Computed values

KCaUBr$_{6}$ [P-31c]; r2SCAN+U shifted to the HSE06 gap; ordinary-ray index of refraction at a wavelength of 589 nm 1.78; real part of the refractive index for E ∥ c at 589 nm 1.75
Ag$_{2}$Au$_{6}$Zn$_{3}$ [C2/m]; DFT (r2SCAN); C11 152 GPa; C12 129 GPa; C13 104 GPa; C22 134 GPa; C23 126 GPa; C33 168 GPa
CsSb2Br7 [P-1], 121Sb Mössbauer spectrum; r2SCAN+rVV10; average isomer shift relative to InSb -8.01 mm/s
SrEr$_{2}$O$_{4}$ [Pnma]; DFT (r2SCAN); Pugh's ductility index (B/G) 1.76; longitudinal sound velocity v$_{L}$ 5.33 km s⁻¹; S-wave velocity V$_{S}$ 3.03 km s⁻¹; Debye velocity 3.36 km s⁻¹; Debye temperature 414 K; κ$_{min}$ 1.1 W/mK
LaInIrO$_{6}$ [P-31c]; DFT (r2SCAN); Ir–O nearest-neighbor distance 1.93 angstrom; In–O nearest-neighbor distance 2.16 angstrom; La–O nearest-neighbor distance 2.45 angstrom
BaZnNiF$_{7}$ [P2$_{1}$/c]; r2SCAN+U; Ni atomic magnetic moment μ(Ni) 0.94 μ_B
Mn2InO5 [Pbam]; r2SCAN+U; electron density-of-states effective mass 4.8 mₑ; conduction-band effective DOS at 300 K 2.6e+20 per cm³; energy difference from the first conduction band to the next with the same spin 0.20 eV; m$_{h}$ 2.7 mₑ; density of states effective mass of holes 3.6 mₑ; effective valence band density of states (300 K) 1.7e+20 per cm³
SrYMg2 [P4/mmm]; DFT (r2SCAN); plasma frequency 3.62 eV; rms Fermi velocity ⟨v_F²⟩^(1/2) 4.25 ×10⁵ m/s; bulk resistivity × electron mean free path 17.1 ×10⁻¹⁶ Ω m²; plasma frequency along the direction where it is lowest 2.77 eV; ħω_p (max) 3.97 eV; ρλ along the most favorable axis 14.7 ×10⁻¹⁶ Ω m²
CaLa2Pt4Ge3 [P-4m2]; DFT (r2SCAN); number of 5d electrons per lanthanum atom in filled states 2.1; occupied La 5d band center relative to the Fermi level -2.74 eV; number of 4f electrons per lanthanum atom in filled states 0.2; occupied La 4f band center relative to the Fermi level -2.22 eV; number of 5d electrons per platinum atom in filled states 9.0; occupied Pt 5d band center relative to the Fermi level -3.63 eV
AsP$_{2}$BrO$_{8}$ [C2/m]; DFT (r2SCAN); electric field gradient (EFG) V$_{zz}$ at bromine nuclei 170 ×10²¹ V/m²; asymmetry parameter of the electric field gradient at Br 0.01; magnitude of the Br quadrupole coupling constant 1269 MHz; position of the highest-frequency peak in the bromine NQR spectrum 635 MHz
CsTmZnS$_{3}$ [Cmcm]; r2SCAN+rVV10; electron density-of-states effective mass 0.84 mₑ; conduction-band effective DOS at 300 K 1.9e+19 per cm³; E$_{CB2}$ − E$_{CB1}$ 0.30 eV; m$_{h}$ 0.87 mₑ; density of states effective mass of holes 1.5 mₑ; effective valence band density of states (300 K) 4.8e+19 per cm³
Sr2CaAg2 [P4/mbm]; DFT (r2SCAN) (remark: metallic, and in good metals electrons carry most of the heat); Pugh's ductility index (B/G) 2.24; longitudinal sound velocity v$_{L}$ 3.22 km s⁻¹; S-wave velocity V$_{S}$ 1.70 km s⁻¹; Debye velocity 1.90 km s⁻¹; Debye temperature 177 K; κ$_{min}$ 0.36 W/mK
Ca$_{2}$IrGe$_{2}$ [C2/m]; DFT (r2SCAN); partial DOS of Ca 3d states at E$_{F}$ per eV and Ca atom 0.26; partial DOS of Ir 5d states at E$_{F}$ per eV and Ir atom 0.43; partial DOS of Ge 4s states at E$_{F}$ per eV and Ge atom 0.019; partial DOS of Ge 4p states at E$_{F}$ per eV and Ge atom 0.31
SrYNi$_{2}$In$_{4}$ [Amm2]; DFT (r2SCAN); average Bader charge of Sr 1.30 e; average Bader charge of Y 1.62 e; average Bader charge of Ni -0.82 e; average Bader charge of In -0.32 e
SrBi$_{2}$Mo$_{4}$O$_{16}$ [C2/c]; r2SCAN shifted to the HSE06 gap; refractive index extrapolated to infinite wavelength 2.23; optical permittivity ε$_{opt}$ 4.99; index of refraction at 589 nm 2.32; static electronic birefringence 0.038; birefringence value (Δn) at λ = 589 nm 0.050; reciprocal dispersive power 20
YRuRh [Imma]; DFT (r2SCAN); imaginary dielectric function ε$_{2}$ (interband only) at 3 eV 16; imaginary dielectric function ε$_{2}$ (interband only) at 5 eV 8.1